Simulation summary

At the r2SCAN meta-GGA level, B32 NaIn shows a compression modulus of 28 GPa.
At the r2SCAN meta-GGA level, Ba2Cu5Si4 (space group C2/m) (remark: elastically unstable) shows an elastic constant C46 of 1.7 GPa.
At the r²SCAN+rVV10 level, La4As3Se (space group Pmmm) shows a minimum lanthanum–arsenic bond distance d_min of 3.03 angstrom and a minimum lanthanum–selenium bond distance d_min of 3.07 angstrom.
At the r²SCAN+rVV10 level, C22H16O2 (space group Pc) shows a minimum carbon–hydrogen bond distance d_min of 1.08 angstrom, a minimum carbon–oxygen bond distance d_min of 1.22 angstrom and a nearest-neighbour spacing d(C–C) of 1.35 angstrom.
At the r2SCAN meta-GGA level, ScNiPtZn (space group I-4m2) (remark: metallic, and in good metals electrons carry most of the heat) shows a bulk-to-shear modulus ratio of 2.61, a longitudinal wave speed cL of 4.75 km/s, a transverse speed of sound of 2.39 km/s, an average elastic wave velocity vm of 2.68 km/s, a Debye temperature θD of 327 K and a lower limit of lattice thermal conductivity of 0.89 W/(m·K).
According to r²SCAN+rVV10, La4BiAsSe2 (space group P2/m) has an elastic constant C46 of 23.1 GPa.
According to r²SCAN+rVV10, Cu2AsF6 (space group C2/c) has a minimum arsenic–fluorine bond distance d_min of 1.74 angstrom and a minimum copper–fluorine bond distance d_min of 1.91 angstrom.
At the r²SCAN+SOC level, Zr5Mn (space group P4/mmm) shows a spin magnetisation of 0.30 T.
According to r2SCAN meta-GGA, Ni2Ru (space group C2/m) has an electric field gradient Vzz at Ru of -1.37 ×10²¹ V/m², a η of the EFG at Ru of 0.92, a magnitude of CQ(Ru) of 15.3 MHz and a position of the highest-frequency peak in the ruthenium NQR spectrum of 4.10 MHz.
According to r²SCAN+U, RbMnPuBr6 (space group P-31c) has a calculated Eg of 1.97 eV.
According to r²SCAN+rVV10, Y4IrTe2Se (space group P2/m) has a plasma energy ħω_p of 2.12 eV, a root-mean-square Fermi velocity of 2.96 ×10⁵ m/s, a λ × ρ0 of 34.9 ×10⁻¹⁶ Ω m², a lowest Drude plasma frequency of 1.29 eV, a maximum plasma energy ħω_p of 2.50 eV and a ρλ product along the best axis of 25.4 ×10⁻¹⁶ Ω m².
At the r²SCAN+U+rVV10 level, RbPbCoCl5 (space group C2/c) shows a volume of 31.1 Å3/atom.
At the r2SCAN meta-GGA level, Mg5Ag12Al2 (space group C2/m) shows a volume of 17.9 Å3/atom.
According to r2SCAN meta-GGA, β-TiFeH (space group Pmma) (remark: metallic, and in good metals electrons carry most of the heat) has a bulk-to-shear modulus ratio of 1.51, a longitudinal wave speed cL of 6.51 km/s, a transverse speed of sound of 3.86 km/s, an average elastic wave velocity vm of 4.28 km/s, a Debye temperature θD of 596 K and a lower limit of lattice thermal conductivity of 1.7 W/(m·K).
According to r2SCAN meta-GGA, CrIr5P (space group P4/mmm) has a N(EF) including spin-orbit coupling of 0.53 per eV per atom and a spin-orbit-corrected cohesive energy E_coh of 5.79 eV per atom.
At the r²SCAN+rVV10 shifted to the HSE06 gap level, CsKCd2P2 (space group P-3m1) shows a no(589 nm) of 3.26 and a c-axis refractive index at 589 nm of 2.50.
According to r2SCAN meta-GGA, TiNb4Al (space group P2_1/m) has a resistivity–mean free path product along the worst axis of 12.9 ×10⁻¹⁶ Ω m².
At the r²SCAN+rVV10 level, Ba6AsSe2Br3 (space group C2/m) shows an average Ba Bader charge of 1.30 e, an average As Bader charge of -1.95 e, an average Se Bader charge of -1.53 e and an average Br Bader charge of -0.93 e.
According to r2SCAN meta-GGA, Ca2Au3As (space group Fmmm) has a real part of the dielectric function at 633 nm of -0.99 and an optical dielectric constant (imaginary part, 633 nm) of 14.
According to r2SCAN meta-GGA, BaGa2Sn2 (space group I4/mmm) has a colour parameter L* of 82, an a* value of 0.00, a CIELAB b* (+ yellow, − blue) of -2 and a CIELAB chroma of 2.
According to r²SCAN+rVV10, HfSnSe3 (space group Pnma) has a hole effective mass along a of 0.38 mₑ, a mh* (∥ b) of 0.67 mₑ and a hole mass parallel to the c-axis of 1.6 mₑ.
According to r2SCAN meta-GGA, CuScOTe (space group P4/nmm) has a Cu 3d electron count per atom (filled states) of 9.8, an occupied Cu 3d band center relative to the valence band maximum of -2.92 eV, a Sc 3d electron count per atom (filled states) of 1.3, an occupied Sc 3d band center relative to the valence band maximum of -5.00 eV, an O 2p electron count per atom (filled states) of 4.9 and an occupied O 2p band center relative to the valence band maximum of -5.48 eV.
According to r2SCAN meta-GGA, HfZr12Bi3 (space group Pmmm) has a colour parameter L* of 81, an a* value of -2, a CIELAB b* (+ yellow, − blue) of 7 and a CIELAB chroma of 7.
According to HSE06 hybrid DFT, Yb2GaPO6 (space group I4/m) has a calculated minimum direct band gap of 0.35 eV.
At the r2SCAN meta-GGA level, ScHf2Pd4Si4 (space group Immm) shows a resistivity–mean free path product along the worst axis of 36.5 ×10⁻¹⁶ Ω m².
According to r2SCAN meta-GGA, HfZr2Se4 (space group C2/m) has a real part of the dielectric function at 633 nm of 2.4 and an optical dielectric constant (imaginary part, 633 nm) of 5.5.
At the r2SCAN meta-GGA level, YAg3 (space group I4/mmm) shows a plasma energy ħω_p of 5.09 eV, a root-mean-square Fermi velocity of 6.08 ×10⁵ m/s, a λ × ρ0 of 12.7 ×10⁻¹⁶ Ω m², a lowest Drude plasma frequency of 4.15 eV, a maximum plasma energy ħω_p of 5.49 eV and a ρλ product along the best axis of 11.1 ×10⁻¹⁶ Ω m².
At the r2SCAN meta-GGA level, Ca5Sn3F (space group I4/mcm) shows a D(EF) of 0.58 per eV per atom.
At the r2SCAN meta-GGA level, La2Rh4ZnSn3 (space group P-4m2) shows a R(450 nm) of 54 %, a R(550 nm) of 53 %, a R(633 nm) of 52 % and a R(650 nm) of 52 %.
At the r²SCAN+rVV10 level, BaAg2S2 (space group I4_1/amd) shows an E_f of -1.05 eV per atom.
According to r2SCAN meta-GGA, EuAl2As2O7 (space group R32) has a magnitude of CQ(Al) of 5.49 MHz, a position of the highest-frequency peak in the aluminum NQR spectrum of 1.65 MHz, an electric field gradient Vzz at As of -26.0 ×10²¹ V/m², a η of the EFG at As of 0.00, a magnitude of CQ(As) of 196 MHz and a position of the highest-frequency peak in the arsenic NQR spectrum of 97.9 MHz.
According to r²SCAN shifted to the HSE06 gap, Cs2KEuF6 (space group P-1) has a refractive index in the long-wavelength limit of 1.42, an ion-clamped dielectric constant of 2.02, a refractive index at a wavelength of 589 nm of 1.43, an optical birefringence (λ → ∞) of 0.002, an optical anisotropy Δn (589 nm) of 0.003 and an Abbe number of 120.